wurtzite ZnO with Be on 8.33% of the cation sites, stress-free, one quasi-random Zn44Be4O48 cell, uniform polarization reversal through the layered hexagonal structure by HSE06 on r2SCAN+rVV10 geometries (remark: not checked against measurements) => energy barrier for polarization reversal 154.3 meV per formula unit
amorphous InGaZnO4 (a-InGaZnO4), Zn atom (neighbours O at 1.91, 1.98, 2.08 and 2.24 Å; H at 1.79 Å; nearest metal In at 3.08 Å; 1.79 Å from the defect) at interstitial H (charge -1; as H on metal; nearest metals Zn at 1.8 Å, In at 2.0 Å, Ga at 2.8 Å, Ga at 3.1 Å and In at 3.2 Å) by LAK on r2SCAN geometries (remark: such values missed their lab check; a learned potential made the glass; usually not the lowest form at this charge) => C_Q (e²qQ/h) of ⁶⁷Zn -22.5 MHz, EFG asymmetry parameter η 0.76